Computed values

WS₂, substitutional As impurity at the S site (AsS) in a sheet, 12.5% As-doped
functional: DFT-PBE
remark: doubtful
total spin moment ms of the cell: 0.437 μ_B
maximum local spin moment: 0.083 μ_B

KLiTa₂O₆ in R3, neutral antisite Li on the Ta sublattice (LiTa) (site 2 of 2), calculated in a cell of 30 atoms
functional: DFT-PBEsol
remark: doubtful
total spin moment ms of the cell: 4 μ_B
maximum local spin moment: 0.825 μ_B

SiGe in R3̄m, neutral Ge vacancy (VGe), calculated in a cell of 64 atoms
functional: DFT (r2SCAN)
remark: doubtful
total spin moment ms of the cell: 0.500 μ_B
maximum local spin moment: 0.116 μ_B

GeSi2N4 in Pm, neutral Si vacancy (site 3 of 4), 28-atom cell
functional: DFT-PBEsol
remark: doubtful
total spin moment ms of the cell: 4 μ_B
maximum local spin moment: 0.607 μ_B

Sn₄S₅Se₃ in P1, substitutional P impurity at the S site (PS) (site 5 of 5), 1-in-10 replacement
functional: PBE+D3(BJ)
total spin moment ms of the cell: 1 μ_B
maximum local spin moment: 0.268 μ_B

ilmenite NiTiO₃, substitutional Fe impurity at the Ni site (FeNi), 12.5% Fe-doped
functional: DFT-PBEsol
remark: not the ground state
total spin moment ms of the cell: 18 μ_B
maximum local spin moment: 3.525 μ_B

TiPtSi in F4̄3m, neutral interstitial Li atom (Liᵢ), calculated in a cell of 24 atoms
functional: hybrid DFT (HSE06)
remark: doubtful
total spin moment ms of the cell: 0.013 μ_B
maximum local spin moment: 0.002 μ_B

Mg₂TiGeO₆ in R3, neutral interstitial F atom (Fᵢ), calculated in a cell of 40 atoms
functional: DFT-PBE
total spin moment ms of the cell: 1 μ_B
maximum local spin moment: 0.176 μ_B